First-principles data

With DFT-r2SCAN, we obtain for Co occupying Ru sites at a symmetric tilt boundary in CsCl-type RuAl (Σ = 5, boundary plane (310), tilt axis [001]) (solute coverage 1.18 atoms/nm²) a closest Co-Al approach of 2.36 Å, a closest Co-Ru approach of 2.50 Å, a Bader charge of the Co solute of -0.25 e, a GB expansion along the plane normal, referenced to the clean GB of -0.02 Å and a local magnetic moment on the Co solute of 1.86 μB. Calculations on Co substituting for Ni at the Σ5 (310)[001] symmetric tilt grain boundary in CsCl-type NiAl (1.29 solute atoms per nm²) with DFT-r2SCAN (remark: the solute's site lies off the boundary plane) yield a closest Co-Al approach of 2.41 Å, a closest Co-Ni approach of 2.78 Å and a GB expansion along the plane normal, referenced to the clean GB of 0.00 Å. With DFT-r2SCAN, we obtain for Σ5 (210)[001] symmetric tilt grain boundary of Cu3Au-type Al3Sc with substitutional Co on Sc sites (solute coverage 2.68 atoms/nm²) a closest Co-Al approach of 2.46 Å, a closest Co-Sc approach of 2.65 Å and a GB expansion along the plane normal, referenced to the clean GB of -0.17 Å. Calculations on Co substituting for Cu at the (211) twin boundary in θ-CuAl2 (solute coverage 1.36 atoms/nm²) with DFT-r2SCAN (remark: may include another fault beside the boundary) yield a closest Co-Al approach of 2.38 Å, a closest Co-Cu approach of 2.45 Å and a GB expansion along the plane normal, referenced to the clean GB of -0.04 Å.